First-principles data

r²SCAN+rVV10 predicts that the reaction [C12H28NSi]* + Hf(NMe2)4 → NMe2* + [C12H28NSi]Hf(NMe2)3* (Hf(NMe2)4 = tetrakis(dimethylamido)hafnium) at a full inhibitor layer of (dimethylamino)dimethyl(octyl)silane (bound by SiMe2(nOct)(NMe2) → SiC12H28N* + ½ H2; 1.3 per nm²) on bare Cu(111) (1.48 nm² cell) (remark: an unconfirmed saddle) has a shorter reacting Hf-N distance at the transition state of 2.29 Å, a longer of the two reacting Hf-N distances at the TS of 2.68 Å and a length of the reacting N–Cu bond in the transition-state structure of 2.48 Å. r²SCAN+rVV10 predicts that the reaction [C2H6N]* + HfCp2Me2 → Me* + [C2H6N]Hf(C5H5)2Me (HfCp2Me2 = bis(cyclopentadienyl)dimethylhafnium) at a full inhibitor layer of bis(dimethylamino)dimethylsilane (bound by SiMe2(NMe2)2 → SiC4H12N* + C2H6N*; 1.3 per nm²) on bare W(110) (1.48 nm² cell) has a length of the reacting Hf–N bond in the transition-state structure of 2.94 Å, a length of the reacting Hf–C bond in the transition-state structure of 4.47 Å, a length of the reacting C–W bond in the transition-state structure of 3.25 Å and a length of the reacting N–W bond in the transition-state structure of 2.45 Å.